{"compound": "(101) face of α-cristobalite SiO₂ carrying 4.9 NH₂ per nm²", "system": "etch step (*O)3SiF + HF(g) → (*O)2SiF2 + *OH (HF breaking the Si-O back bond, with a neighbouring group of the surface as the proton's relay), supercell cross-section 1.63 nm²", "method": "r2SCAN+rVV10", "remark": "not checked against measurements; the surface is metastable, as it has a lower form", "adsorption energy ΔE_ads of the unreacted species (more negative = more strongly bound) [eV]": -0.68, "ΔE (separated reactants → product) [eV]": -0.39, "reaction energy E_rxn of product formation at the best site located, referenced to infinitely separated reactants [eV]": -0.51}